Computed values

- ZrFeAl$_4$ (P4/mmm, tetragonal): derived from the RPA on the volume (on r²SCAN's orbitals) density by the RPA 4.43 g/cm³
- Ca$_3$MoO$_6$ (R$\bar{3}$, rhombohedral): derived from the RPA on the volume (on r²SCAN's orbitals) density by the RPA 3.75 g/cm³
- Mg$_4$(BH$_4$)(BO$_3$)$_2$F (P2, monoclinic): derived from the RPA on the volume (on r²SCAN's orbitals) density by the RPA 1.70 g/cm³
- Re$_3$HSe$_4$ (P$\bar{1}$, triclinic): derived from the RPA on the volume (on r²SCAN's orbitals) density by the RPA 9.08 g/cm³
- Si$_3$O$_4$N$_2$H$_2$ (I$\bar{4}$2d, tetragonal): derived from the RPA on the volume (on r²SCAN's orbitals) density by the RPA 2.24 g/cm³
- Li$_2$HfTeO$_6$ (R3, rhombohedral): derived from the RPA on the volume (on r²SCAN's orbitals) density by the RPA 6.58 g/cm³
- SrCaTi$_2$O$_6$ (Cmcm, orthorhombic): derived from the RPA on the volume (on r²SCAN's orbitals) density by the RPA 4.59 g/cm³
- Mg$_4$Si$_2$O$_7$(OH)$_2$·H$_2$O (Cm, monoclinic): derived from the RPA on the volume (on r²SCAN's orbitals) density by the RPA 2.27 g/cm³
- SrTh$_2$H$_6$ (P$\bar{3}$m1, trigonal): derived from the RPA on the volume (on r²SCAN's orbitals) density by the RPA 7.29 g/cm³
- SrCdHf$_2$O$_6$ (Cmcm, orthorhombic): derived from the RPA on the volume (on r²SCAN's orbitals) density by the RPA 8.39 g/cm³
- LiNbO3-type ZnSnO$_3$: derived from the RPA on the volume (on r²SCAN's orbitals) density by the RPA 6.90 g/cm³
- LiBaLaTeO$_6$ (R3, rhombohedral): derived from the RPA on the volume (on r²SCAN's orbitals) density by the RPA 6.50 g/cm³
- alpha-AlPO$_4$: derived from the RPA on the volume (on r²SCAN's orbitals) density by the RPA 2.62 g/cm³; vs experiment: density 2.57 g/cm³ (berlinite)
- Ba$_3$H$_4$ (P6$_3$/mcm, hexagonal): derived from the RPA on the volume (on r²SCAN's orbitals) density by the RPA 4.36 g/cm³